Computed values

Ga$_2$AlNAs$_2$ [Imm2]
functional: DFT-PBE
mean atomic volume: 18.7 Å³ per atom

GeRuSe4 [Cmmm], at 2 GPa
functional: PBEsol+SOC
density of states within about 0.2 eV of the Fermi energy: 0.789 states/eV per atom

FeCoB$_2$ [I$\bar{4}$m2]
functional: SevenNet-l3i5 (machine-learned potential)
remark: without LO-TO splitting
maximum zone-center phonon frequency (no LO-TO splitting): 639 cm⁻¹

W$_3$MoTe$_8$ [Pmm2]
functional: DFT-PBE
remark: doubtful
m$_h$* (harmonic average over directions): 0.538 m0

rhombohedral Bi [R$\bar{3}$m], at 3 GPa
functional: r²SCAN+rVV10
remark: doubtful
density of states within about 0.2 eV of the Fermi energy: 0.046 states/eV per atom

LiAg$_7$ [Fm$\bar{3}$m], on the lattice of LiPt7
functional: PET-OMAD-S (machine-learned potential)
Hill shear modulus: 56.20 GPa
VRH-averaged elastic modulus E: 152.3 GPa
C$_{11}$: 217.2 GPa
C$_{12}$: 154.6 GPa
C$_{44}$: 83.11 GPa
polycrystalline Poisson's ratio ν (Hill average): 0.355

gamma-brass Ag$_5$Zn$_8$, -3% uniaxial strain along [111]
functional: DFT-PBEsol
remark: doubtful
density of states within about 0.4 eV of the Fermi energy: 0.189 states/eV per atom
strain energy per atom: 4.384 meV/atom

NaNbO$_2$S [P4/mmm], at 5 GPa
functional: SevenNet-0 (machine-learned potential)
mean atomic volume: 15.3 Å³ per atom